Simulation summary

When La₂Si₂I (space group #74) is calculated with r2SCAN+rVV10, the unscreened Drude ħω_p is 2.71 eV, the lowest principal unscreened plasma frequency is 1.15 eV, the lowest plasmon frequency is 14.58 eV, the solar absorptance at zero transmittance is 58 %, the luminous transmittance T_lum for a 10 nm thin film is 40 % and the bandwidth of hyperbolic dispersion is 0.41 eV. We ran r²SCAN on Cu₃PdNi₄ (space group #13) and found that its mean Bader atomic volume of nickel is 11.0 Å3, its mean Bader atomic volume of palladium is 14.9 Å3 and its mean Bader atomic volume of copper is 11.0 Å3. When Zn₅Ag₂Ni (space group #139) is calculated with r²SCAN, the G is 33.7 GPa, the modulus of elasticity is 92.2 GPa, the Poisson's ratio σ is 0.37, the volumetric mass density is 8.86 g/cm³, the bulk modulus of elasticity is 117 GPa and the universal anisotropy is 5.0. We ran r²SCAN on La2MnGe3 (space group Pmm2) and found that its worst-axis ρ0λ is 31.6 ×10⁻¹⁶ Ω m² and its degree of spin polarization of the current is 13 %. We ran r2SCAN+U on KNa2FeO3 (space group Pnma) and found that its G is 31.9 GPa, its modulus of elasticity is 81.4 GPa, its Poisson's ratio σ is 0.28, its volumetric mass density is 3.05 g/cm³, its bulk modulus of elasticity is 60.4 GPa and its universal anisotropy is 0.07. When RhSbS (space group #29) is calculated with r2SCAN shifted to the HSE06 gap, the static refractive index n(0) is 3.93, the electronic dielectric constant is 15.4, the refractive index at a wavelength of 589 nm is 5.24, the Δn(λ → ∞) is 0.016, the birefringence at 589 nm is 0.036 and the E_onset (direct absorption, α = 1/μm) is 1.85 eV. When U₃Ba₄KO₁₂ (space group #229) is calculated with r2SCAN+U shifted to the HSE06 gap, the E_onset (direct absorption, α = 10/μm) is 5.91 eV, the optical absorption coefficient for vertical transitions at a wavelength of 589 nm is 0.00 per μm and the limiting efficiency of a 0.5-micrometre-thick solar cell based on the direct absorption spectrum is 0.0 %. When AcSm₂Cs₃Se₆ (space group #12) is calculated with r2SCAN+rVV10, the density of states effective mass for electrons is 1.1 m0, the effective conduction band density of states (300 K) is 3.1e+19 cm⁻³, the spacing of the two lowest CBs is 0.36 eV, the mh is 0.95 m0, the density-of-states mass md* for holes is 1.7 m0 and the effective density of states in the valence band at 300 K is 5.8e+19 cm⁻³. When Zr2(PO4)3 (space group R-3c) is calculated with r²SCAN, the Vzz(Zr) is 1.61 ×10²¹ V/m², the EFG asymmetry (Zr) is 0.00, the abs(CQ) for Zr is 6.86 MHz, the highest Zr NQR frequency is 2.06 MHz, the Vzz(P) is 0.54 ×10²¹ V/m² and the EFG asymmetry (P) is 0.04. We ran r2SCAN+rVV10 on GaTlCs₂Cl₆ (space group #225) and found that its highest Cl NQR frequency is 13.4 MHz. We ran r²SCAN on NbCo2Cu (space group P4/mmm) and found that its magnetic moment is 0.0 μ_B/atom. We ran r²SCAN on InCuBa₃ (space group #12) and found that its shortest Cu–Cu distance is 2.45 Å, its minimum barium–copper bond distance d_min is 3.12 Å and its minimum barium–indium bond distance d_min is 3.62 Å. We ran r2SCAN+rVV10 on Ba₃Na₃AsP₂ (space group #189) and found that its density of states effective mass for electrons is 0.42 m0, its effective conduction band density of states (300 K) is 6.8e+18 cm⁻³, its spacing of the two lowest CBs is 0.40 eV, its mh is 0.44 m0, its density-of-states mass md* for holes is 0.54 m0 and its effective density of states in the valence band at 300 K is 9.9e+18 cm⁻³. We ran r2SCAN+U+rVV10 on MnBa₂Br₆ (space group #14) and found that its maximum spin moment within an atomic sphere is 4.53 μB, its avg. spin splitting (VBM − 1 eV to VBM) is 0.010 eV, its mean spin-splitting energy over the first 1 eV of the unoccupied bands is 0.011 eV and its energy of the lowest competing magnetic order relative to the lowest altermagnetic order is 0.3 meV per magnetic atom. When FeCo14Ir (space group Amm2) is calculated with r²SCAN, the mean Bader atomic volume of iron is 10.1 Å3, the mean Bader atomic volume of cobalt is 10.8 Å3 and the mean Bader atomic volume of iridium is 16.5 Å3. When RbSrVSe4 (space group P21/m) is calculated with r2SCAN+rVV10, the occupation n_4p per Rb atom is 6.0, the VBM-referenced center of mass of the occupied Rb 4p partial DOS is -10.36 eV, the occupation n_3d per V atom is 3.8, the VBM-referenced center of mass of the occupied V 3d partial DOS is -2.23 eV, the occupation n_4p per Se atom is 4.8 and the VBM-referenced center of mass of the occupied Se 4p partial DOS is -1.87 eV.